DFT results

* tellurium-doped tetragonal-phase ZrO2 (P42/nmc), doping level 3.12% of cation sites, relaxed lattice parameters and positions (zero stress), one Zr31TeO64 SQS, no configurational averaging: PBEsol (remark: not checked against measurements) computed energy gap (counting any defect levels) 3.13 eV
* CH3O(ads) on PhEt/Ru(0001) (PhEt coverage 1.3 nm⁻²), 1.59 nm² cell, PhEt: ethylbenzene: optB88-vdW//rev-vdW-DF2 (remark: the same calculation in rev-vdW-DF2 missed its lab check on clean surfaces; the clean surface's cell may differ in width) ΔE_ads relative to the clean surface (positive = weaker adsorption) 0.14 eV
* gas-phase dissociative electron attachment e⁻ + AlMe2(OtBu) → AlMe(OtBu)⁻ + CH3: r²SCAN-D4//ωB97X-D3(BJ) (remark: not checked against measurements) thermodynamic energy threshold E_thr at 0 K 2.33 eV
* gas-phase dissociative ionization e⁻ + nBuSH → CH3CH2CH2CHSH⁺ + H + 2 e⁻, parent molecule: 1-butanethiol: ωB97M-V//ωB97X-D3(BJ) (remark: not checked against measurements) thermodynamic energy threshold E_thr at 0 K 10.61 eV
* Ru(0001)/a-Ta2ON/Ru(0001) sandwich with a roughly 10 Å melt-quenched Ta2ON layer between hcp Ru electrodes, lowest-energy of 3 small samples, layers listed bottom to top, close-packed rows parallel: r2SCAN (remark: a learned potential made the glass) mean Bader charge of the interlayer's O atoms -1.30 e, mean Bader charge of the interlayer's Ta atoms 1.74 e, mean Bader charge of the interlayer's N atoms -1.67 e
* slab of AlN(0001) passivated with NH2 on ¾ of its uppermost Al atoms and NH3 on the remaining ¼, etch step *Al + *NH2 + HCl(g) + H2O(g) → *Al-Cl + H2O(g) + NH3(g) (HCl turning NH2 into NH3, with H2O as the proton's relay), A = 1.00 nm² per surface cell: RPBE//r²SCAN+rVV10 (remark: not checked against measurements; the polar slab has an unscreened field) E_ads of both molecules together before reaction (negative if bound) -0.25 eV, reaction energy from the separated reactants to the separated products -1.03 eV, ΔE from separated reactants to adsorbed products, prior to desorption -1.10 eV, total desorption energy of both gaseous products 0.08 eV
* gas-phase DEA reaction SbHCl + e⁻ → SbCl + H⁻: PBE0-D3(BJ)//ωB97X-D3(BJ) (remark: not checked against measurements) thermodynamic energy threshold E_thr at 0 K 1.87 eV
* ion-pair production in the gas phase (e + WF5(NH2) → WF4(NH2)⁺ + F⁻ + e): ωB97M-V//ωB97X-D3(BJ) (remark: not checked against measurements) thermodynamic energy threshold E_thr at 0 K 9.53 eV
* diamond cubic Si (Fd-3m), Al on Si's site next to interstitial Co, charge 0, spin 1, about C3v symmetry, nucleus: Si with 3 Si at 2.35 Å, 1 Al at 2.47 Å and 1 Co at 2.70 Å, 2.7 Å from the atom with the most spin, mean of 3 alike: r²SCAN on HSE06 geometries (remark: the isotropic part lacks core polarization) ²⁹Si isotropic hyperfine coupling constant -18.1 MHz, axial component b of the ²⁹Si hyperfine tensor (A∥ = a + 2b) -1.65 MHz
* charge-compensated Gd/Sc co-doped polar orthorhombic HfO2 (Pca2_1) with Gd on 6.25% and Sc on 6.25% of cation sites and vacancies on 3.12% of O sites, relaxed lattice parameters and positions (zero stress), one Hf28Gd2Sc2O62 SQS, no configurational averaging: r²SCAN+rVV10 average clamped static dielectric constant 21.1, clamped static relative permittivity along a (long axis) 18.9, static dielectric constant along b at fixed strain 21.6, static dielectric tensor component ε_33 at fixed strain, with 3 along the polar axis c 22.8
* cubic BP, carbon substitutional on boron, q = +1: HSE06 C–P distance to the 4 nearest P neighbors 1.92 angstrom, k_stretch(C–P) for the 4 nearest P atoms 7.6 eV/Å²
* CH3N(CH3)CHC(CH3)(O)O on the (111) surface of copper: rev-vdW-DF2 shortest O-Cu distance (adsorbate O, surface Cu) 2.00 angstrom, length of the longest C-N bond within the adsorbed species 1.46 angstrom, longest intra-adsorbate C-C bond length 1.54 angstrom, d(C–O) in the adsorbate 1.41 angstrom
* the gas-phase dissociative ionization e⁻ + C2F5I → CF2ICF2⁺ + F + 2 e⁻, parent molecule: pentafluoroiodoethane: B2GP-PLYP-D3(BJ)//ωB97X-D3(BJ) (remark: this method's mean absolute error is over its lab check's limit) thermodynamic energy threshold E_thr at 0 K 13.64 eV
* ligand-exchange intermediate for Ga(CH3)3(g) + BH3(g) → GaH(CH3)2(g) + BH2CH3(g), spin multiplicity 1, containing both the breaking and the forming bonds: ωB97M-V//ωB97X-D3(BJ) (remark: not checked against measurements) enthalpy change from the free reactants at 298 K -109.1 kJ/mol
* one absorbed water molecule (undissociated or split into a hydroxyl pair) in an amorphous oxide with cation ratio In:Ga:Zn = 2:3:1, at a site beside a void where it rests at charge 0 as a whole molecule, with O bonded to In at 2.26 Å, Fermi level at the conduction band minimum, against water vapour: r2SCAN (remark: a learned potential made the glass; not checked against measurements, and a related check on crystals missed; without dispersion; one site in one model) ΔE_f (charge 0) -0.60 eV
* polar Pca2₁ ZrO2 containing Mg on 6.25% of cation sites together with compensating O-site vacancies on 3.12% of O sites, (001) film with ε_xx = ε_yy = 0% in the film plane, one quasirandom Zr30Mg2O62 supercell, monodomain, index 1 for the long axis, index 3 for the polarization direction relative to fluorite: r²SCAN+rVV10 (remark: not checked against measurements; the polar phase is strongly distorted) piezoelectric coefficient e33 -0.32 C/m², piezoelectric coefficient e31 1.92 C/m², piezoelectric coefficient e32 -1.53 C/m², piezoelectric coefficient e15 0.20 C/m², piezoelectric coefficient e24 1.03 C/m²
* amorphous multicomponent oxide with In, Ga and Zn cations in a mole ratio of 1:1:4, Zn atom (bonded to 5 O; 3.15 Å from the defect) at an O vacancy holding one H (charge -1; as H on metal; the missing O was bonded to 1 In, 1 Ga and 1 Zn; nearest metals Ga at 2.0 Å, In at 2.1 Å, Zn at 2.4 Å, In at 3.2 Å and Zn at 3.5 Å): HSE06 on r²SCAN geometries (remark: such values missed their lab check; a learned potential made the glass; it may ionize in a larger cell; metals trap two of the electrons, and in HSE06 such forms are almost never as stable as charge +1) ⁶⁷Zn quadrupolar coupling constant C_Q -9.1 MHz
* gas-phase ion-pair formation e⁻ + Al(iBu)3 → Al(iBu)2⁻ + iBu⁺ (rearranged) + e⁻: r²SCAN-D4//ωB97X-D3(BJ) (remark: not checked against measurements) thermodynamic energy threshold E_thr at 0 K 8.62 eV
* the reaction Ta(N(CH3)2)5(g) + 3 Al(CH3)3(g) → Al3Ta(s) + 5 CH3NCH2(g) + 2 C2H6(g) + 5 CH4(g): RPBE//rev-vdW-DF2 (remark: this method missed its lab check, putting depositions too far uphill) reaction energy (electronic) -0.75 eV, free energy of reaction, ΔG_r, at 200 °C and a partial pressure of 1 bar for each gas -5.69 eV, free energy of reaction, ΔG_r, at 300 °C and a partial pressure of 1 bar for each gas -6.65 eV, free energy of reaction, ΔG_r, at 400 °C and a partial pressure of 1 bar for each gas -7.60 eV
* gas-phase silylation Cu(iPr-amd) + SiH4 → Cu(SiH3) + HiPr-amd, HiPr-amd: N,N'-diisopropylacetamidine, iPr-amd: N,N'-diisopropylacetamidinate: transition-state theory with Eckart tunneling on r²SCAN-D4//ωB97X-D3(BJ) (remark: not checked against measurements; the pair may be trapped as a complex) log10 of the bimolecular rate constant in cm³/(molecule·s) at 100 °C (high-pressure limit) -9.4, log10 of the bimolecular rate constant in cm³/(molecule·s) at 200 °C (high-pressure limit) -9.5, log10 of the bimolecular rate constant in cm³/(molecule·s) at 300 °C (high-pressure limit) -9.9, log10 of the bimolecular rate constant in cm³/(molecule·s) at 400 °C (high-pressure limit) -10.4
* amorphous multicomponent oxide with In, Ga and Zn cations in a mole ratio of 2:2:1, O atom (bonded to 2 In and 2 Ga at 1.80 to 2.29 Å), defect-free, melt-quenched sample 4: r²SCAN with semicore states (remark: such values missed their lab check; a learned potential made the glass) ¹⁷O C_Q -3.70 MHz
* t-Hf0.5Zr0.5O2:Fe (P42/nmc) with 12.5% Fe on the cation sublattice and 3.12% charge-compensating V_O on the O sublattice, relaxed lattice parameters and positions (zero stress), one Hf14Zr14Fe4O62 SQS, no configurational averaging: r²SCAN+rVV10 (remark: not checked against measurements; the tetragonal cell is distorted, and is tetragonal only on average) shortest edge length of the pseudo-cubic unit cell 5.054 angstrom, intermediate axis length of the pseudocubic unit cell 5.079 angstrom, longest pseudocubic lattice parameter 5.142 angstrom
* atomic O adsorbed on bare wurtzite ZnO(10-10), surface coverage 0.75 /nm²: RPBE-D3//r²SCAN+rVV10 (remark: not checked against measurements; a bond of the surface opens) adsorbate binding energy E_b (more negative = stronger binding) -1.88 eV, adsorption energy relative to ½ O2 1.02 eV
* interstitial H in a stack of orthorhombic Hf0.5Zr0.5O2 between TiN(111) electrodes with 5.6 more O per nm², interface 2, 2.2 Å from the electrode's surface plane, 6.3×10¹³ /cm²: PBEsol (remark: one site in one model) number of electrons transferred from the defect to the electrode (Bader) -0.34, net Bader charge of the H atom -0.47 e